We ran r2SCAN, harmonic on hexagonal SmNiGa (P-62m, hexagonal) (element: Ni) and found that its RMS displacement of Ni along one axis at 298 K (r2SCAN) is 0.098 angstrom.
When hexagonal CaNi6Si4 (P-6m2, hexagonal) (element: Ni) is calculated with r2SCAN, harmonic, the RMS displacement of Ni along one axis at 298 K (r2SCAN) is 0.07 angstrom.
When hexagonal CeNiGa (P-62m, hexagonal) is calculated with r2SCAN, harmonic, the RMS displacement of Ni along one axis at 298 K (r2SCAN) is 0.097 angstrom.